{"compound": "orthorhombic Sn2TiO6", "space_group": "C222, #21", "method": "GGA-PBE", "remark": "doubtful: the cell and its end members may not have kept one structure", "ΔE_mix vs. P6222 TiO2 and P6222 SnO2 [meV atom⁻¹]": -18.88}